Simulation summary

| Formula | Method | Remark | Energy of a form that breaks surface bonds, relative to the lowest intact form [eV] |
|---|---|---|---|
| Al 6-atom cluster supported on TiN(111) with a complete NH layer occupying the next layer of N sites | r2SCAN+rVV10 | an idealized termination; this method missed its lab check; reactions weren't searched for, so a lower one may exist | -4.31 |
| SiO₂(101)-supported Nb_2 (α-cristobalite phase, 2.4 –OSiMe3 and 2.4 –OH per nm² of surface) | r2SCAN+rVV10 | this method missed its lab check; reactions weren't searched for, so a lower one may exist | -3.14 |